formula  symmetry  theory  remark  highest phonon wavenumber at q = 0 (without LO–TO splitting) [cm^-1]
CsZn4P3  P4/mmm  r²SCAN  without LO-TO splitting  319
CsRbO2  C2/c  r²SCAN  without LO-TO splitting  823
LiIr(SO4)2  C2/m, #12  PBEsol  without LO-TO splitting  1290
tetragonal BiOBr  P4/nmm, #129  r²SCAN  without LO-TO splitting  476